When Ge3Si3N8 (space group R-3m) (+0.5% biaxial strain in the (0001) plane) is calculated with GLLB-SC, the computed energy band gap is 3.29 eV.

We ran PBE+D3(BJ) on WMoS2Te2 (space group P-6m2) ((0001) biaxial strain, ε = +4.5%) and found that its energy relative to the unstrained structure is 49.14 meV/atom and its mean in-plane normal stress in the tension-positive convention is 8.135 GPa.

When the indium aluminum oxide InAlO3 (space group R3m) is calculated with MACE-MPA-0 (machine-learned potential), the formation energy is -2.09 eV atom⁻¹.

When SnSiC2 (space group P-4m2) ((110) biaxial strain, ε = +3%) is calculated with PBEsol, the computed E_g (direct) is 1.798 eV.